First-principles data

At the HSE06-D3(BJ)//r2SCAN+rVV10 level, the reaction InCl3(py)2* + 3 H* (on O) → In vacancy holding 3 H + InCl3(py)2(g) (py = pyridine) at a top In atom (originally bonded to 5 O) on clean (111) surface of bixbyite In2O3 (1.78 nm^2 surface supercell) (remark: not checked against measurements; a state may be metastable) shows a ΔE_des of the etch product of 3.05 eV.

According to r2SCAN+rVV10//rev-vdW-DF2, the reaction MoH2(cyclo[CCHCHCHCH])(Cp)* → MoH2(Cp)* + cyclo[CCHCHCHCH]* on Mo(111) (remark: this method puts whole depositions too far uphill) has an energy of reaction with all species adsorbed separately of -0.26 eV.

According to DD-RSH-CAM, a Mo atom occupying a Mg lattice site (Mo_Mg) in rutile MgF2 has a full width at half maximum of the emission band at 300 K for electron capture at charge +2 of 0.94 eV.

At the r2SCAN+rVV10 level, the reaction N-AlMe2* + N → N-AlMe(CH2)* + NH (hydrogen abstraction by a radical; following N-H* + AlMe3 → N-AlMe2* + CH4; the grafted Al is bonded to one N and one NH2 of the surface) on AlN(10-10) terminated by Al–NH2 and N–H groups (one per surface Al and N, respectively) (slab area 0.93 nm² per cell) (remark: no other adsorption site was searched) shows a zero-point energy correction to the adsorption energy before reaction of 0.01 eV.

At the scalar-relativistic LDA level, an isolated pair of neutral Xe and Hf atoms (lowest electronic state found, relative to the separate atoms) (remark: not checked against measurements; lacks spin-orbit coupling, which matters here) shows an interatomic potential at 2 Å of 6.678 eV, an interatomic potential at 2.2 Å of 2.901 eV, an interatomic potential at 2.4 Å of 1.121 eV, an interatomic potential at 2.6 Å of 0.332 eV, an interatomic potential at 2.8 Å of 0.007 eV and an interatomic potential at 3 Å of -0.112 eV.

At the DFT-PBEsol level, Ru2Si [Pnma] (remark: not checked against measurements) shows an E_f(Schottky) per formula unit, defects at infinite separation of 6.23 eV, an antisite pair formation energy (non-interacting defects) of 2.07 eV, a formation energy of an Ru Frenkel pair (isolated vacancy and interstitial) of 6.10 eV and a formation energy of an Si Frenkel pair (isolated vacancy and interstitial) of 6.06 eV.

At the HSE06 on r2SCAN geometries level, an O atom (bonded to 1 In and 2 Ga; 3.35 Å from the defect) at interstitial H (charge +1; as a hydroxyl; nearest metals Ga at 2.4 Å, Ga at 2.5 Å, In at 2.5 Å, In at 2.6 Å and Zn at 3.3 Å) in am-InGaZnO4 (remark: such values missed their lab check; a learned potential made the glass) shows a ¹⁷O quadrupole coupling constant (C_Q) of 5.33 MHz.

According to CCSD(T)//ωB97X-D3(BJ), the gas-phase ligand exchange GaF3 + SiH2Cl2 → GaHF2 + SiHCl2F (remark: not checked against measurements; its basis overbinds saddles with such heavy atoms, so the barrier is probably too low) has a H(TS) − H(separated reactants) at 298 K on the singlet (S = 0) surface of 8.0 kJ/mol.

According to optB86b-vdW, a parallel bilayer of SnSe2 on ZrSe2 in AbC AbC stacking (sites lettered from the bottom, anions in capitals, strained to a common lattice) (remark: not checked against measurements) has an E_v vs. top-surface vacuum level of -5.830 eV and a conduction band edge with respect to the vacuum level above the slab of -5.455 eV.

At the r2SCAN+rVV10 level, a normal Ge-Ge bond near the interface between nitrided GeO2 and Ge(001) (1.1 Å into the Ge from interface 2, total charge 0, reaction: among the atoms of Ge-Ge + HF, a step that breaks Ge-Ge and F-H and forms Ge-H, Ge-H and Ge-F) (remark: one path at one site in one model; a more direct path may be much lower; not checked against measurements) shows a forward activation energy of 1.70 eV and a reverse energy barrier of 1.14 eV.

According to HSE06 on r2SCAN+rVV10 geometries, a free-standing (110) slab of tetragonal (P42/nmc) ZrO2 with 5 cation layers (pristine surface, fixed symmetry, indexed using lattice parameters 3.6, 3.6 and 5.2 Å) (remark: this method missed its lab check; keeps its phase only while its symmetry is held; the k-mesh can miss a band edge) has an ionisation energy I from bulk E_v (mean of top and bottom faces) of 8.83 eV.

According to r2SCAN+rVV10, a surface Al atom (bonded to 3 O, and to Cl of the adsorbate; 0.7 Å above the adsorbate-free surface's top heavy atom; one of 2 alike) beside reacted BCl3 (split into BCl2 (on Al and O) and Cl (on Al)) on bare α-Al2O3 (0001) substrate (surface coverage 0.73 nm⁻²) (remark: other products may be lower) has a distance from Al to its nearest bonded O neighbour of 1.74 Å, a max. Al-O bond distance of 1.86 Å and a distance from surface Al to the bonded Cl atom of the adsorbate of 2.12 Å.

At the rev-vdW-DF2 level, H adsorbed on free-standing single-layer InSe (remark: the same atoms are lower as another defect; such values missed their lab check) shows a charge-state transition level (+1/0) referenced to the VBM of 1.27 eV, a donor ionization energy (+1/0) of 0.20 eV, an absolute (+1/0) transition level (vacuum level = 0) of -4.89 eV, an acceptor ionization energy (0/-1) of 1.47 eV, a charge-state transition level (0/-1) under the CBM of 0.00 eV and an absolute (0/-1) transition level (vacuum level = 0) of -4.69 eV.

At the B2GP-PLYP-D3(BJ)//ωB97X-D3(BJ) level, the removal of one chlorine atom from an isolated FeCl2(CO)2 molecule to leave FeCl(CO)2 (remark: not checked against measurements; a ground state's spin is unsure; spin-contaminated) shows a bond dissociation energy at 0 K of 3.39 eV.

At the transition-state theory on HSE06-D3(BJ)//r2SCAN+rVV10 level, the reaction Ru(tmm)(CO)3 → Ru(tmm)(CO)2* + CO (Ru(tmm)(CO)3 = tricarbonyl(trimethylenemethane)ruthenium) at a full inhibitor layer of 3-hexyne (bound by hexyne + H* → C6H11*; 2.7 per nm²) on amorphous MoO3 with 4.1 OH/nm² (model of the native oxide on Mo) (at a gas pressure of 10 Pa, in a 1.46 nm² simulation cell) (remark: not checked against measurements; an unconfirmed saddle; one patch of a glass that a learned potential made; with estimated vibrations) shows a log10(net TOF / s⁻¹) at 150 °C, without competing reactions of -19.4, a log10(net TOF / s⁻¹) at 250 °C, without competing reactions of -15.7 and a log10(net TOF / s⁻¹) at 350 °C, without competing reactions of -13.2.

According to DD-PBE0, F on O's site in amorphous Ga-Zn oxide (Ga:Zn = 1:5) (at an O site originally bonded to Zn at 1.82 Å, Zn at 2.05 Å, Zn at 2.12 Å, Zn at 2.18 Å, Fermi level at the conduction band minimum, against ½F2 and ½O2) (remark: a learned potential made the glass; not checked against measurements; one site in one model) has an E_form, charge state +1 of -0.24 eV and an E_form, charge state -1 of -0.76 eV.

At the DD-PBE0 level, oxygen vacancy (V_O) in amorphous indium gallium zinc oxide with In:Ga:Zn = 1:3:6 (Δμ = 0 relative to ½O2, E_F = CBM, sample 5 with 154 atoms) (remark: a learned potential made the glass; not checked against measurements) shows a formation energy at the most stable site in charge state +2 of 3.51 eV and a formation energy at the most stable site in charge state 0 of 2.52 eV.

At the scalar-relativistic ωB97M-V level, a two-atom system of uncharged Mg and Ca in free space (most stable electronic state found, E = 0 for the dissociated atoms) (remark: not checked against measurements) shows an interatomic potential at 0.9 Å of 104.4 eV, an interatomic potential at 1 Å of 74.69 eV, an interatomic potential at 1.1 Å of 52.77 eV, an interatomic potential at 1.2 Å of 36.83 eV, an interatomic potential at 1.3 Å of 25.89 eV and an interatomic potential at 1.4 Å of 18.65 eV.

At the DFT-PBEsol level, the band of the antisymmetric C-H stretch of CH3 bonded to N (the lower in wavenumber of 2 such; 5 modes per cell) at the reacting site before the step O-Hf(C5H5)(NMe2)2* → O-HfH(C5H5)(NMe2)* + MeN=CH2 (earlier: HfCp(NMe2)3 binds at O-H and loses NMe2 as HNMe2) on Q³ α-cristobalite SiO2(101) surface (4.9 SiOH nm⁻²) (supercell cross-section 1.6 nm²) (remark: not checked against measurements; rough, from few k-points) shows an absolute IR intensity A per cell (E ∥ surface, both directions summed) of 130 km/mol.

According to DFT (r2SCAN), a Ga atom (neighbours O at 1.82, 1.87, 1.90, 2.01 and 2.12 Å; nearest metal Zn at 2.84 Å) in amorphous InGaZnO_x (In/Ga/Zn molar ratio 3/1/2) (undefected host, quenched structure no. 1) (remark: not checked against measurements; a learned potential made the glass) has a Ga 1s BE shift (initial state only) vs. mean Ga BE of the defect-free film of 0.00 eV.

At the HSE06 on r2SCAN geometries level, bulk Si (Fd-3m) containing Ge_Si defects at a site fraction of 1.85% (9.2×10²⁰ cm⁻³) (periodic dopants in charge state q = 0, undoped lattice parameters from r2SCAN, w/o SOC) (remark: not checked against measurements) shows an rms electron–impurity matrix element times supercell volume at momentum transfer 1.09 Å⁻¹, 0.14 eV from the band edge of 9 eV Å³.

At the B3LYP-D4/C-PCM with no outer waters level, [MoO3(C2H2O3)]2- in aqueous media (distorted trigonal bipyramidal, singlet, ligand bound by 1 alcohol O and 1 carboxyl O; ligand, in any protonation state: glycolate) shows a bond length from Mo to the ligand's alcohol O of 1.969 Å, a molybdenum–carboxyl oxygen bond length of 2.339 Å and a bond length R(Mo–O_oxo) of 1.747 Å.

At the rev-vdW-DF2 level, Al(N(CH3)2)Cl2 adsorbed on Al/Rh-terminated RhAl(110) shows a ΔE_ZPE upon adsorption of 0.03 eV, a Bader net charge Q_ads of -0.17 e, a ΔΦ_ads at an area of 1.01 nm² per adsorbate of 0.12 eV and a highest unscaled harmonic adsorbate frequency ω_max of 3018 cm^-1.

At the r2SCAN on r2SCAN+rVV10 geometries level, an O-site vacancy at the (010)-plane 180° domain wall in Pca2₁ orthorhombic HfO2 (DW type: locally Pbca with tetragonal pattern inverted and no polar-layer offset, charge: 0, defect position in nonpolar parent cell: (0.25, 0.25, 0.25), site: 4-fold O, DW area per defect: 53 Å², DW motion: O through the cation plane) (remark: not checked against measurements) shows an easier-direction activation barrier for a domain-wall step across the defect of 0.900 eV, an E_a for the wall step through the defect, harder direction of 0.901 eV, a maximum cumulative energy rise as the domain wall passes the defect, easier direction of 0.900 eV, a largest overall uphill energy for the domain wall to get past the defect, harder of the two directions of 0.906 eV and a total barrier to moving the same area of domain wall with no defect present of 0.856 eV.